Simulation summary

Task: estimate the r2SCAN result for tetragonal Mo2Pt (I41/amd, No. 141).
Answer: interband imaginary permittivity ε″ at 0.5 eV 161, interband imaginary permittivity ε″ at 0.75 eV 83, interband imaginary permittivity ε″ at 1 eV 59, interband imaginary permittivity ε″ at 1.25 eV 51, interband imaginary permittivity ε″ at 1.5 eV 44 and interband imaginary permittivity ε″ at 2 eV 31

Task: estimate the r2SCAN result for orthorhombic SrRhIr (Imma, No. 74).
Answer: lightness (L*) 87, a* -3, b* value 9 and metric chroma C*ab 9

Q: What does r2SCAN give for TiP-type hafnium phosphide?
A: The hyperbolic spectral bandwidth Δ(ħω) is 0.00 eV and the mean ε2 over 800–2500 nm (interband only, no Drude term) is 34.

Q: What does r2SCAN give for orthorhombic La3PtGe (Pnma, No. 62)?
A: The total spin moment (SOC included) is 0.69 μB per formula unit.